Crystal & Space group & Method & Remark & Result & experiment \\
\hline
zinc diarsenide (ZnAs2) & P2_1/c, No. 14 & r²SCAN & - & mean Bader basin volume (Zn) 16.6 Å³; mean Bader basin volume (As) 26.6 Å³ & - \\
Ag3Sn & P-6m2 & r²SCAN & - & states at the Fermi level 0.32 per eV per atom & - \\
Cs3WH8 & I-42m, No. 121 & r2SCAN shifted to the HSE06 gap & - & computed onset above band gap 0.10 eV; onset of direct absorption at 10 per μm 4.85 eV; direct absorption at 589 nm 0.00 per μm; efficiency of an ideal solar cell 0.5 μm thick by direct absorption 3.4 % & - \\
germanium-I & - & r2SCAN shifted to the HSE06 gap & - & refractive index at long wavelengths 3.91; electronic permittivity 15.3; refractive index at 589 nm 5.17; onset of direct absorption at 1 per μm 0.87 eV; computed onset above band gap 0.10 eV; onset of direct absorption at 10 per μm 2.01 eV & refractive index = 4 (diamond, 300 K), electronic permittivity = 16 (square of refractive index) \\
CsBaPuCl6 & P-31c, No. 163 & r2SCAN+rVV10 & - & net magnetic moment 0.6 μB per atom & - \\
TiWMn2 & P4/mmm, No. 123 & r²SCAN & - & field gradient Vzz (Mn) -0.02 ×10²¹ V/m² & - \\
Ti3TaMo & C2/m, No. 12 & r²SCAN & - & mean Bader basin volume (Ti) 13.5 Å³; mean Bader basin volume (Ta) 21.6 Å³; mean Bader basin volume (Mo) 22.3 Å³ & - \\
K2SrNp2O7 & I4/mmm, No. 139 & r2SCAN+U & - & sizes of spin moments (with spin-orbit coupling, Np) 1.63 μB & - \\
TlScCl4 & P2/c, No. 13 & r2SCAN+rVV10 shifted to the HSE06 gap & - & refractive index at 589 nm (at 40° from c) 1.88; refractive index at 589 nm (along b) 1.96; refractive index at 589 nm (at 34° from a) 1.96 & - \\
Pr2InGe2 & P4/mbm, No. 127 & r²SCAN & - & nearest neighbours (Ge–Ge) 2.51 Å; nearest neighbours (In–Ge) 3.05 Å; nearest neighbours (Pr–Ge) 3.09 Å & - \\
CaMg14Co & Pm, No. 6 & r²SCAN & - & mean Bader charge (Ca) 1.18 e; mean Bader charge (Mg) 0.13 e; mean Bader charge (Co) -2.99 e & - \\
La6BiP2Te3 & C2/m, No. 12 & r2SCAN+rVV10 & - & field gradient Vzz (Bi) 6.57 ×10²¹ V/m²; field gradient's asymmetry (Bi) 0.04; quadrupole coupling size (Bi) 67.0 MHz; highest NQR line (Bi) 11.2 MHz; field gradient Vzz (P) -0.54 ×10²¹ V/m²; field gradient's asymmetry (P) 0.68 & - \\
Cu3SnSe3S & Cm, No. 8 & r²SCAN & - & colour CIELAB (L*) 54; colour CIELAB (a*) 2; colour CIELAB (b*) -1; colour CIELAB (C*) 2 & - \\
BaZnBi2 & P4/nmm, No. 129 & r2SCAN+rVV10 & - & formation energy -0.6 eV per atom & - \\
Rb2NaIrBr6 & P-3m1, No. 164 & r2SCAN+rVV10 & - & bulk over shear modulus 2.32; longitudinal sound speed 2.06 km/s; transverse sound speed 1.08 km/s; mean sound speed 1.20 km/s; Debye temperature 113 K; minimum lattice thermal conductivity 0.23 W/(m K) & - \\
RbKRe2O8 & C2/m, No. 12 & r²SCAN & - & distance to the next valence band 0.00 eV & - \\
Y3CoRh & P2_1/m, No. 11 & r²SCAN & metallic, and in good metals electrons carry most of the heat & bulk over shear modulus 3.13; longitudinal sound speed 3.96 km/s; transverse sound speed 1.87 km/s; mean sound speed 2.11 km/s; Debye temperature 220 K; minimum lattice thermal conductivity 0.53 W/(m K) & - \\
Cs2Rb2BeAs2 & R-3m, No. 166 & r2SCAN+rVV10 & - & hole mass (in the ab plane) 2.1 m_e; hole mass (along c) 1.3 m_e & - \\
Ag5BiSe5 & C2/m & r²SCAN & metallic, and in good metals electrons carry most of the heat & bulk over shear modulus 2.43; longitudinal sound speed 3.10 km/s; transverse sound speed 1.60 km/s; mean sound speed 1.79 km/s; Debye temperature 186 K; minimum lattice thermal conductivity 0.43 W/(m K) & - \\
calcioaravaipaite (Ca2PbAlF9) & - & r2SCAN+rVV10 & - & bulk modulus 70 GPa & - \\
plutonium monosilicide (PuSi) & Pnma, No. 62 & r²SCAN & - & elastic constant (C11) 124 GPa; elastic constant (C12) 52.6 GPa; elastic constant (C13) 47.1 GPa; elastic constant (C22) 156 GPa; elastic constant (C23) 39.9 GPa; elastic constant (C33) 150 GPa & - \\
C5H12N2S & C2/c, No. 15 & r2SCAN+rVV10 & - & formation energy -0.1 eV per atom & - \\
Lu2MnS4 & Fd-3m, No. 227 & HSE & - & computed band gap 2.6 eV & - \\
LaRhGe & P2_1/c, No. 14 & r²SCAN & - & electrons per atom (filled shells, Ge 4s) 1.4; band centre from the Fermi level (filled shells, Ge 4s) -8.82 eV; electrons per atom (filled shells, Ge 4p) 2.7; band centre from the Fermi level (filled shells, Ge 4p) -2.86 eV & - \\